- Ag3SiTe4 (Pmn2_1, #31), neutral vacancy on the Si sublattice, 32-atom cell: WC DOS within ~0.4 eV of E_F 0.510 states/eV per atom
- Al2CuCr (P4/mmm, #123): HSE06 DOS within ~0.4 eV of E_F 0.301 states/eV per atom, DOS spin polarization near E_F 10.37 %, maximum local spin moment 3.350 Bohr magnetons
- Zn4LaMg2 (100) (I4/mmm, #139), 6.9 Å film: r²SCAN+SOC vacuum work function 4.09 eV
- TiF3 (Pm-3m), Hf substituting for Ti, 1 in 8: BLYP DOS within ~0.4 eV of E_F 0.519 states/eV per atom, DOS spin polarization near E_F 97.20 %, net spin magnetic moment per cell 7.993 Bohr magnetons, maximum local spin moment 1.065 Bohr magnetons
- CuPd2Sc3 (10-10) (P-3m1, #164), 8.0 Å film: HSE06 (remark: doubtful: it includes the strain energy of another functional's geometry) γ_surf 1.44 J m⁻²
- La7Mg (Fm-3m, #225), neutral vacancy on the La sublattice (next to 10 La and 2 Mg), 32-atom cell, Mg-rich: rMS-RPBEl (remark: doubtful: it includes the strain energy of another functional's geometry) formation energy E_f 1.58 eV
- Sc3AsTe (010) (P2_1/m, #11), 3.9 Å film: TM vacuum work function 3.42 eV
- NbTi2Ge2 (P4/mbm, #127): OFR2 DOS within ~0.4 eV of E_F 0.544 states/eV per atom
- BiCsSTe (R3m, #160): PBEsol stiffness matrix element C44 20.36 GPa, Poisson's ratio ν_H in the Hill approximation 0.275, polycrystalline longitudinal elastic wave velocity v_l 3.031 km s⁻¹, polycrystalline transverse sound velocity 1.690 km s⁻¹, Θ_D (elastic) 172.4 K
- Cu4Au4Ge (I4/mmm, #139), substitutional In on the Au site, 1 in 12: PBEsol DOS within ~0.4 eV of E_F 0.311 states/eV per atom
- AlGa3Au4La2 (C222, #21), substitutional Pd on the Au site (site 2 of 3), 1 in 12: r²SCAN+SOC (remark: doubtful: it includes the strain energy of another functional's geometry) substitution energy -0.26 eV
- Al6P5As (C2, #5): r2SCAN formation energy from the elements -0.73 eV per atom
- SnGe11 (P31m, #157): LDA computed electronic gap between occupied and empty levels 0.000 eV
- AuCuCs2Cl6 (I4/mmm, #139): r2SCAN m_e* 0.30 m0
- TlCuTiTe3 (P21/m), (010) surface, 3.9 Å film: HSE06 EA 4.05 eV
- Co5Ir2 (001) (C2/m, #12), 16.8 Å film: PBEsol DOS spin polarization near E_F -9.08 %, maximum local spin moment 1.694 Bohr magnetons
- AlNb4C2 (Cmcm, #63), substitutional Cd on the Al site, 1 in 4: optB88-vdW (remark: doubtful: it includes the strain energy of another functional's geometry) substitution energy 1.65 eV
- AlCoNb (I4mm, #107): r2SCAN DOS within ~0.4 eV of E_F 0.638 states/eV per atom, DOS spin polarization near E_F -16.92 %, maximum local spin moment 1.238 Bohr magnetons
- ordered MoGe0.75Si1.25 (P4mm, #99), neutral vacancy on the Si sublattice (site 5 of 5), 48-atom cell, from the pure elements: r2SCAN formation energy E_f 2.88 eV
- hexagonal rubidium hexafluorogermanate (P6_3mc, #186), neutral Rb interstitial, 36-atom cell, from the pure elements: GAM (remark: doubtful: it includes the strain energy of another functional's geometry) formation energy E_f 1.89 eV
- 2H-niobium(IV) selenide, substitutional Hf on the Nb site, 1 in 8: rVV10 (remark: doubtful: the cells may differ in a second way, such as a distortion that only some of them made, so their differences needn't come from the stated change) DOS within ~0.4 eV of E_F 0.691 states/eV per atom
- SnI2O6F2 (P21), sheet, 1 layer: optB88-vdW EA 4.53 eV
- Y4As2PSb (Cmmm, #65): BLYP DOS within ~0.4 eV of E_F 0.134 states/eV per atom
- MgPbBaN6Ge6O6 (R3, #146): PBEsol m_e* 1.11 m0
- TaCl4 (C2/m), neutral Cl vacancy (site 1 of 3), 40-atom cell: GW (G0W0@HSE06) (remark: doubtful) computed largest spacing between adjacent energy levels near the Fermi level 2.135 eV
- vanadium(IV) selenide (VSe2) (P6_3/mmc, #194), 2D sheet, 1 layer: HSE06+D3(BJ) (remark: doubtful: the cells may be in different spin or electronic states, so their differences needn't come from the stated change) DOS within ~0.2 eV of E_F 0.251 states/eV per atom, DOS spin polarization near E_F 82.90 %, maximum local spin moment 1.302 Bohr magnetons
- Sc8AsP5S2 (Immm, #71): PET-OMAD-S (machine-learned potential) Hill-averaged shear modulus G_H 63.49 GPa, Young's modulus (Voigt–Reuss–Hill average) 156.9 GPa, highest Gamma-point phonon wavenumber of the calculated cell 342.3 cm⁻¹, mixing enthalpy with respect to Cmmm Sc4As3S and Cmmm Sc4P3S 3.331 meV atom⁻¹, Poisson's ratio ν_H in the Hill approximation 0.236, polycrystalline longitudinal elastic wave velocity v_l 6.990 km s⁻¹
- Zn2AgAu2Ca (10-10) (P-3m1, #164), 7.7 Å film: HSE06 (remark: doubtful: it includes the strain energy of another functional's geometry) γ_surf 1.05 J m⁻²
- L21 Fe2MnSi, substitutional Pd on the Si site, 1 in 8: PBEsol substitution energy 2.90 eV
- MnAgIn2Se2S2 (Fmm2): vdW-DF2 DOS within ~0.4 eV of E_F 0.298 states/eV per atom, DOS spin polarization near E_F -51.03 %, maximum local spin moment 4.156 Bohr magnetons
- HfLaNO2 (I2_12_12_1, #24), neutral vacancy on the N sublattice, 30-atom cell, from the pure elements: r²SCAN+D3(BJ) (remark: doubtful: it includes the strain energy of another functional's geometry) formation energy E_f 4.81 eV
- AlTi4GeN2 (P-6m2, #187): HSE06 (remark: doubtful: it includes the strain energy of another functional's geometry) formation energy from the elements -1.27 eV per atom